DFT results

crystal & space group & method & remark & result & observed \\
\hline
TiNbCSe & P$\bar{3}$m1 & GGA-PBE & - & calculated energy band gap 0.0 eV & - \\
Sr$_2$TaO$_4$ & I4/mmm & r²SCAN & - & theoretical density 6.85 g/cm³; cohesive energy per atom 6.34 eV atom⁻¹; Fermi-level density of states 0.26 per eV per atom & - \\
potassium cyanide & I4mm & PBE0 & - & calculated lowest direct bandgap 7.49 eV; theoretical density 1.57 g/cm³ & KCN (cubic, Fm-3m): density 1.52 g/cm³ (298 K) \\
Mn2GeN4 & Fd-3m & r²SCAN & - & calculated energy band gap 0.5 eV & - \\
La$_2$CuZrO$_6$ & P2$_1$/c & r²SCAN+rVV10 & - & E$_{form}$ -3.2 eV atom⁻¹ & - \\
HfFeSi & P$\bar{6}$2m & r²SCAN & - & E$_{form}$ -0.7 eV atom⁻¹ & - \\
Cs$_4$MgI$_6$ & Im$\bar{3}$m & r²SCAN+rVV10 & - & magnetization M 0.0 μB/atom & - \\
AlSbI6 & C2/m & HSE & - & calculated energy band gap 2.7 eV & - \\
NiThSe & P6$_3$/mmc & r²SCAN & - & E$_{form}$ -1.1 eV atom⁻¹ & - \\
CaLa$_2$TaSb$_5$ & Cmcm & r²SCAN & - & theoretical density 7.36 g/cm³; decomposition energy (negative if stable) 58 meV per atom; cohesive energy per atom 4.33 eV atom⁻¹; Fermi-level density of states 0.36 per eV per atom & - \\
MgAg$_4$Al$_3$ & Im$\bar{3}$m & r²SCAN & - & K$_0$ 96 GPa & - \\
KVMoF$_6$ & Pmmm & r²SCAN+rVV10 & - & average volume per atom 15 Å^3/atom & - \\
Sm$_4$Sc$_{22}$Au$_7$ & R$\bar{3}$ & r²SCAN & - & E$_{form}$ -0.4 eV atom⁻¹ & - \\
RuAsP & Pmn21 & r²SCAN & - & average volume per atom 16 Å^3/atom & - \\
TbCu3S3 & R-3 & HSE & 4f levels left out & calculated energy band gap 2.3 eV & TbCu3S3 (trigonal, P-3): band gap 1.62 eV (conductivity) \\
SrGaSn & P6$_3$/mmc & r²SCAN+rVV10 & - & magnetization M 0.0 μB/atom & - \\
KSmS$_2$ & R$\bar{3}$m & GGA-PBE & - & E$_{form}$ -1.9 eV atom⁻¹ & - \\
KCuZnF6 & F-43m & r²SCAN & - & magnetisation μ$_{0M}$ 0.00 T & - \\
YWCo$_3$B$_4$ & P2$_1$/m & r²SCAN & - & E$_{form}$ -0.3 eV atom⁻¹ & - \\
Tl2Cd3Te4 & Ibam & GGA-PBE & - & average volume per atom 36 Å^3/atom & - \\
Ba$_2$MgP$_2$ & Cmc2$_1$ & HSE & - & E$_{form}$ -1.1 eV atom⁻¹ & - \\
Hf$_9$Re$_4$Be & P6$_3$/mmc & r²SCAN & - & magnetization M 0.0 μB/atom & - \\
CaCdClF$_3$ & R3m & HSE & - & calculated lowest direct bandgap 5.48 eV & - \\
K$_7$Co$_8$O$_{16}$ & P4mm & r²SCAN+U & the magnetic order is undecided & maximum magnetic moment on an individual atom 2.65 μ_B; magnetisation μ$_{0M}$ 0.01 T; magnitude of the spin polarization at the Fermi level 8 % & - \\
Ca3VN3 & P63/m & r²SCAN+rVV10 & - & theoretical density 3.09 g/cm³; decomposition energy (negative if stable) 36 meV per atom; cohesive energy per atom 4.98 eV atom⁻¹ & - \\
TiCCl4F4 & P-1 & r²SCAN & - & magnetization M 0.0 μB/atom & - \\
Li$_7$BiO$_6$ & R3 & r²SCAN & - & average volume per atom 10 Å^3/atom & - \\
MgMn$_3$Te$_4$ & Fdd2 & a study of an altermagnet's splitting in HSE06 (with r²SCAN+rVV10's k-mesh correction) & from a coarse k-mesh & mean AM spin splitting at the HSE06 level 0.136 eV & - \\
orthorhombic Ca$_3$AsN & - & r²SCAN & - & magnetization M 0.0 μB/atom & - \\
CuFe$_2$Se$_4$ & Pban & r²SCAN+rVV10 & - & maximum magnetic moment on an individual atom 3.05 μ_B; magnetisation μ$_{0M}$ 0.00 T; magnitude of the spin polarization at the Fermi level 0.0 %; E(lowest non-FM order) − E(FM) -295 meV per magnetic atom & - \\
C14 ZrV$_2$ & - & r²SCAN & - & calculated energy band gap 0.0 eV & ZrV2 (Fd-3m): band gap 0 eV (a metal, no gap) \\
GdPt5 & F-43m & r²SCAN & - & theoretical density 17.90 g/cm³; decomposition energy (negative if stable) 90 meV per atom; cohesive energy per atom 6.05 eV atom⁻¹; Fermi-level density of states 0.87 per eV per atom & - \\